formula, symmetry, theory, density of states within about 0.2 eV of the Fermi energy [states/eV per atom], spin polarization near EF [%], highest spin magnetic moment among all atomic sites [Bohr magnetons]
Mn1 S3 Sn1, R3m, vdW-DF-C09, 0.444, -57.76, 2.806